Calculated properties

tetragonal InS₄Sc₈(101) surface [No. 87] (10.3 Å film) was studied in r2SCAN, where its γ_surf equals 1.33 J m⁻².

tetragonal AlMo(100) surface [No. 129] (8.0 Å film) was studied in vdW-DF-cx (remark: doubtful: it includes the strain energy of another functional's geometry), where its γ_surf equals 2.89 J m⁻².

tetragonal NbRu₅Si₄(110) surface [No. 123] (6.2 Å film) was studied in optB88-vdW (remark: doubtful: it includes the strain energy of another functional's geometry), where its γ_surf equals 1.97 J m⁻².

Within PET-OMat-S (machine-learned potential), the (001) surface of AgZn4 [Immm] (13.6 Å film) is found to have a γ_surf of 0.94 J m⁻².

The (110) surface of HfTiNbSn [P4mm] (4.9 Å film) was studied in r2SCAN+SOC (remark: doubtful: it includes the strain energy of another functional's geometry), where its γ_surf equals 1.60 J m⁻².

Within PBEsol, the (100) surface of MgLaPd2Al [P4/nmm] (12.8 Å film) is found to have a γ_surf of 1.12 J m⁻².

The (11-20) surface of TaNb2C2 [R-3m] (6.3 Å film) was studied in PBEsol, where its γ_surf equals 3.52 J m⁻².

monoclinic GaIn₂Te₃(100) surface [No. 12] (6.4 Å film) was studied in r2SCAN, where its γ_surf equals 0.35 J m⁻².

Within HSE06, tetragonal Ag₄Sc₅Zn(101) surface [No. 123] (9.9 Å film) (remark: doubtful: it includes the strain energy of another functional's geometry) is found to have a γ_surf of 1.47 J m⁻².

hexagonal PdZn₅(101̄0) surface [No. 189] (4.1 Å film) was studied in PET-OMAD-S (machine-learned potential), where its γ_surf equals 1.25 J m⁻².

The (11-20) surface of MgCdSTe [R3m] (4.3 Å film) was studied in N12 (remark: doubtful: it includes the strain energy of another functional's geometry), where its γ_surf equals 0.17 J m⁻².

Within WC, cubic MoNbW₂(110) surface [No. 216] (4.5 Å film) (remark: doubtful: it includes the strain energy of another functional's geometry) is found to have a γ_surf of 3.23 J m⁻².